formula  symmetry  method  formation energy [eV/atom]
tetragonal Li$_2$MnGe  No. 129  DFT (PBE)  -0.25